Computed values

## orthorhombic Ba-Au-In compound Ba$_{3}$Au$_{2}$In$_{3}$ (Cmcm, No. 63)
DFT-r2SCAN results
bare Drude plasma energy: 2.84 eV
lowest principal unscreened plasma frequency: 2.49 eV
lowest plasmon energy: 9.37 eV
−Re(ε)/Im(ε) at a wavelength of 633 nm: 0.02
solar absorptivity of the opaque material: 46 %
visible light transmission (VLT) through a 10 nm film: 36 %

## tetragonal Mg-Ga-Sn compound Mg$_{5}$GaSn$_{4}$ (P4/mmm, No. 123)
DFT-r2SCAN results
V$_{zz}$ at the Ga nucleus: -2.75 ×10²¹ V/m²
EFG asymmetry (Ga): 0.00
Ga quadrupolar coupling magnitude: 11.4 MHz
highest pure quadrupole resonance frequency of gallium: 5.70 MHz

## BiGaSe3 (P21/m)
r2SCAN+rVV10 results
Ga quadrupolar coupling magnitude: 23.8 MHz
highest pure quadrupole resonance frequency of gallium: 12.1 MHz

## BaPt2Al2 (P21/c)
DFT-r2SCAN results
NN Pt–Al separation: 2.43 Å
NN Ba–Pt separation: 3.30 Å

## orthorhombic Sc-Rh-Pt compound Sc$_{2}$Rh$_{3}$Pt$_{3}$ (Pmmm, No. 47)
DFT-r2SCAN results
average QTAIM atomic volume of Sc: 9.1 Å³
average QTAIM atomic volume of Rh: 16.1 Å³
average QTAIM atomic volume of Pt: 18.4 Å³

## orthorhombic rubidium lithium plutonium selenide (RbLiPu$_{2}$Se$_{4}$) (Cmcm, No. 63)
r2SCAN+rVV10 results
distance to the convex hull: 0.0 meV/atom
E$_{coh}$: 4.36 eV atom⁻¹
ρ$_{calc}$: 6.64 g/cm³
formation enthalpy with spin-orbit coupling: -1.756 eV atom⁻¹

## monoclinic CdSeO$_{4}$·H$_{2}$O (P2$_{1}$/c, No. 14)
r2SCAN shifted to the HSE06 gap results
principal refractive index at 589 nm (axis inclined 9° to c): 1.71
index of refraction along b at a wavelength of 589 nm: 1.74
n(589 nm) nearly ⊥ bc: 1.78

## cubic Ba-Ag-Bi compound Ba$_{2}$AgBi (Fm-3m, No. 225)
r2SCAN shifted to the HSE06 gap with spin–orbit coupling results
long-wavelength index of refraction: 5.14
ε$_{∞}$: 26.4
refractive index at 589 nm: 3.56
direct-transition absorption onset at α = 1 × 10⁴ cm⁻¹: 0.71 eV
calculated energy difference ΔE (absorption onset minus band gap): 0.48 eV
direct-transition absorption onset at α = 10 × 10⁴ cm⁻¹: 0.73 eV